When the reaction PCl3 → PCl2* + Cl* (opening one of the surface's Si-O bonds) on dried non-crystalline SiO₂ featuring exposed, strained Si sites and free OH groups at an areal density of 1.4 nm⁻² (1.45 nm² supercell) is calculated with r2SCAN+rVV10 (remark: one patch of a glass that a learned potential made; the slab has a lower form), the length of the new P-O bond in the product is 1.56 Å and the length of the new Cl-Si bond in the product is 2.11 Å.